DFT results

crystal; symmetry; system; method; result
AlTiPt6; P4/mmm; on the lattice of MgTiPt6; PBEsol; "ab-plane electron-phonon resistivity at 300 K 29.41 micro-ohm cm; phonon contribution to the c-axis resistivity at 300 K 28.19 micro-ohm cm; electron-phonon mass enhancement parameter λ 0.251; electron MFP at 300 K 6.697 nm"
V8Pd; I4/mmm; at 1.5 GPa; HISS; electronic density of states near the Fermi level (within about 0.2 eV) 0.687 states/eV per atom
In2Ga2TeSe2S; Cm, monoclinic; -; optPBE-vdW; atomic volume 29.6 Å3/atom
Ti4ZnInO2; P-6m2; -; MACE-MPA-0 (machine-learned potential); "polycrystalline shear modulus in the Voigt-Reuss-Hill approximation 52.92 GPa; polycrystalline Young's modulus (Hill) 141.2 GPa; C11 183.2 GPa; C12 91.16 GPa; C13 133.3 GPa; C33 243.9 GPa"